clean Ta(110), surface Ta atom (bonded to H and 10 Ta; level with the adsorbate-free surface's top heavy atom; one of 3 alike) beside reacted SiH3(NiPr2) (split into C6H14NSi (on Ta) and 3 × H (on Ta)), θ = 0.81 nm⁻² / r2SCAN ΔSCF on r2SCAN+rVV10 geometries (remark: its lab check passed, but had no case like this; other products may be lower) / Ta 4f7/2 core-level binding energy (CLBE, Fermi-level reference, aligned to one measured peak) 21.87 eV / Ta 4f7/2 relative binding energy (substrate line set to zero) 0.30 eV / Ta 4f7/2 core-level shift excluding final-state screening, relative to the same line of the substrate 0.40 eV / final-state contribution to the Ta 4f7/2 core-level shift relative to the substrate peak -0.10 eV
bare GaAs(110), Ta atom (bonded to 5 N, and to As of the surface) of intact adsorbed Ta(NMe2)5, coverage 0.74 per nm² / HSE06 ΔSCF on r2SCAN+rVV10 geometries (remark: its lab check passed, but had no case like this; its calibration, in a metal, may not carry over; less sure for a transition metal in a compound) / E_B(Ta 4f7/2) (adsorbate-free surface E_vac = 0, calibrated to one experimental line) 29.61 eV
am-Ta2O5 with a surface OH concentration of 4.7 per nm², Ta atom (in C8H24N4Ta; bonded to 4 N, and to 2 O of the surface) of the adsorbed product of the step O-H* + Ta(NMe2)5 → O-Ta(NMe2)4* + HNMe2, θ = 0.79 nm⁻² / HSE06 ΔSCF on r2SCAN+rVV10 geometries (remark: its lab check passed, but had no case like this; one small patch, and a learned potential made the glass; the surface is metastable, as it has a lower form; its calibration, in a metal, may not carry over; the product may have lower forms; less sure for a transition metal in a compound) / E_B(Ta 4f7/2) (adsorbate-free surface E_vac = 0, calibrated to one experimental line) 29.38 eV
clean cubic TaN(100) in a distorted geometry, surface Ta atom (bonded to 5 N, and to C of the adsorbate; 0.4 Å below the adsorbate-free surface's top heavy atom; one of 2 alike) beside intact adsorbed W(CO)6, θ = 0.65 nm⁻² / r2SCAN ΔSCF on r2SCAN+rVV10 geometries (remark: its lab check passed, but had no case like this; the thin slab distorts; the surface is metastable, as it has a lower form; a lower magnetic state wasn't used; the slab is probably too thin, so it may be 0.4 eV off; its calibration, in a metal, may not carry over) / Ta 4f7/2 core-level binding energy (CLBE, Fermi-level reference, aligned to one measured peak) 23.53 eV